First-principles data

Within r2SCAN+rVV10, the band of the Si-H stretch of SiH bonded to three Si (the lower in wavenumber of 2 such; 2 modes per cell) at the reacting site after the step Si-H* + Hf(NEtMe)4 → Si-Hf(NEtMe)3* + HNEtMe on Si(111):H with one H on every atop site (in-plane cell area of 1.2 nm²) (remark: the product may have lower forms) is found to have an intensity-weighted ⟨ν̃_harm⟩ of 2118 cm⁻¹, a Morse estimate of the anharmonic vibrational wave number of 2037 cm⁻¹ and a vibrational wavenumber in the harmonic approximation with hydrogen exchanged for deuterium of 1523 cm⁻¹. The band of the N-H stretch of weakly hydrogen-bonded NH2 bonded to Si (one mode per cell) at the reacting site after the step N-HfCl3* + NH3 → N-HfCl2(NH2)* + HCl (earlier: HfCl4 binds at N-H and loses Cl as HCl) on (0001)-oriented β-Si3N4 with 6.0 NH2 and 6.0 NH surface species per nm² (in-plane cell area of 1.5 nm²) was studied in rev-vdW-DF2 (remark: such values missed their lab check in r2SCAN+rVV10; the product may have lower forms), where its harmonic wavenumber equals 3244 cm⁻¹. Within ωB97X-D3(BJ), gaseous TaO(OH)⁻ (doublet, anion of: hydroxooxotantalum) is found to have a harmonic normal-mode frequency no. 1 of 6 counted from the lowest of 136 cm⁻¹, a harmonic normal-mode frequency no. 2 of 6 counted from the lowest of 221 cm⁻¹, a harmonic normal-mode frequency no. 3 of 6 counted from the lowest of 486 cm⁻¹, a harmonic normal-mode frequency no. 4 of 6 counted from the lowest of 601 cm⁻¹, a harmonic normal-mode frequency no. 5 of 6 counted from the lowest of 946 cm⁻¹ and a harmonic normal-mode frequency no. 6 of 6 counted from the lowest of 3959 cm⁻¹. H_i–Al_Si in 4H-SiC [P63mc] (4H polytype, charge 0, Cs symmetry, local vibrational mode: the highest of 4, mainly a stretch of C-H) was studied in RPBE at r2SCAN's lattice (remark: rough, as the stretch pulls hard on its neighbours), where its harmonic wavenumber equals 2800 cm⁻¹. Within HSE06 at r2SCAN's lattice, In on Hf's site next to interstitial H in monoclinic HfO2 [P21/c] (charge 0, C1 symmetry, local vibrational mode: the 2nd highest of 2, a bend or wag of H across its bond to O) is found to have a harmonic wavenumber of 963 cm⁻¹. Within r2SCAN+rVV10, the band of the C-C stretch of CH bonded to two C (mixed with the bend of CH bonded to two C; the 2nd highest in wavenumber of 4 such; one mode per cell) at the reacting site after the step O-H* + SiPh(OMe)3 → O-SiPh(OMe)2* + MeOH on OH-terminated α-cristobalite SiO2(101) with 4.9 single Si-OH groups per nm² (in-plane cell area of 1.6 nm²) (remark: such values missed their lab check in r2SCAN+rVV10; the product may have lower forms) is found to have a harmonic wavenumber of 1363 cm⁻¹. H_i–V_W in 2H-WSe2 [P63/mmc] (2H polytype, at the measured lattice, charge -1, C2v symmetry, local vibrational mode: the 2nd highest of 3) was studied in r²SCAN (remark: the ground state's spin is unsure; may depend on the cell's size and k-points), where its harmonic wavenumber equals 1256 cm⁻¹ and its harmonic frequency with the defect's H replaced by D equals 891 cm⁻¹. Within ωB97X-D3(BJ), gaseous ZnH(SH) (name: hydrido(sulfanyl)zinc) is found to have a harmonic normal-mode frequency no. 1 of 6 counted from the lowest of 409 cm⁻¹, a harmonic normal-mode frequency no. 2 of 6 counted from the lowest of 426 cm⁻¹, a harmonic normal-mode frequency no. 3 of 6 counted from the lowest of 454 cm⁻¹, a harmonic normal-mode frequency no. 4 of 6 counted from the lowest of 648 cm⁻¹, a harmonic normal-mode frequency no. 5 of 6 counted from the lowest of 1969 cm⁻¹ and a harmonic normal-mode frequency no. 6 of 6 counted from the lowest of 2742 cm⁻¹. Within rev-vdW-DF2, the band of the symmetric Ge-H stretch of GeH3 bonded to Si (one mode per cell) at the reacting site after the step GeH4(g) → GeH3* + H* (at the two atoms of one dimer (bare Si and bare Si)) on clean Si0.5Ge0.5(001)-2×1 (in-plane cell area of 2.5 nm²) (remark: the product may have lower forms) is found to have a harmonic wavenumber of 2028 cm⁻¹. Within ωB97X-D3(BJ), gaseous RhF(OH)⁺ (triplet, cation of: fluoro(hydroxo)rhodium) is found to have a harmonic normal-mode frequency no. 1 of 6 counted from the lowest of 179 cm⁻¹, a harmonic normal-mode frequency no. 2 of 6 counted from the lowest of 199 cm⁻¹, a harmonic normal-mode frequency no. 3 of 6 counted from the lowest of 614 cm⁻¹, a harmonic normal-mode frequency no. 4 of 6 counted from the lowest of 773 cm⁻¹, a harmonic normal-mode frequency no. 5 of 6 counted from the lowest of 825 cm⁻¹ and a harmonic normal-mode frequency no. 6 of 6 counted from the lowest of 3727 cm⁻¹. Within r²SCAN, H_i–B_Be in wurtzite BeO (charge -2, C1 symmetry, local vibrational mode: the 3rd highest of 3, a bend or wag of H across its bond to B) is found to have a harmonic wavenumber of 1161 cm⁻¹ and a harmonic wavenumber ν̃ after ¹¹B → ¹⁰B isotope substitution of the defect boron atom of 1164 cm⁻¹. Within PBEsol at r2SCAN's lattice, a H_i center in α-Al2O3 [R-3c] (charge -1, S6 symmetry, local vibrational mode: the highest of 2, an asymmetric Al-H-Al stretch) (remark: rough, as the stretch pulls hard on its neighbours) is found to have a harmonic wavenumber of 2121 cm⁻¹. Within ωB97X-D3(BJ), gaseous TiCl3⁺ (singlet, cation of: titanium trichloride) is found to have a harmonic normal-mode frequency no. 1 of 6 counted from the lowest of 102 cm⁻¹, a harmonic normal-mode frequency no. 2 of 6 counted from the lowest of 134 cm⁻¹, a harmonic normal-mode frequency no. 3 of 6 counted from the lowest of 135 cm⁻¹, a harmonic normal-mode frequency no. 4 of 6 counted from the lowest of 488 cm⁻¹, a harmonic normal-mode frequency no. 5 of 6 counted from the lowest of 593 cm⁻¹ and a harmonic normal-mode frequency no. 6 of 6 counted from the lowest of 593 cm⁻¹. Within RPBE at r2SCAN's lattice, H_i–N_C in cubic diamond (C) (charge 0, C3v symmetry, local vibrational mode: the 2nd highest of 2, a bend or wag of H across its bonds to C and N, 2-fold degenerate) is found to have a harmonic wavenumber of 1416 cm⁻¹. Within rev-vdW-DF2, the band of the in-plane vibration of H bonded to three Ru (the lower in wavenumber of 2 such; one mode per cell) at the reacting site after the step EtSH → SEt* + H* (EtSH dissociates at a bond to H) on clean Ru(0001) surface (in-plane cell area of 1.0 nm²) (remark: such values missed their lab check in r2SCAN+rVV10; the product may have lower forms) is found to have a harmonic wavenumber of 740 cm⁻¹. gaseous ClO3⁺ (singlet, cation of: chlorine trioxide) was studied in ωB97X-D3(BJ), where its harmonic normal-mode frequency no. 1 of 6 counted from the lowest equals 490 cm⁻¹, its harmonic normal-mode frequency no. 2 of 6 counted from the lowest equals 548 cm⁻¹, its harmonic normal-mode frequency no. 3 of 6 counted from the lowest equals 548 cm⁻¹, its harmonic normal-mode frequency no. 4 of 6 counted from the lowest equals 1089 cm⁻¹, its harmonic normal-mode frequency no. 5 of 6 counted from the lowest equals 1416 cm⁻¹ and its harmonic normal-mode frequency no. 6 of 6 counted from the lowest equals 1417 cm⁻¹.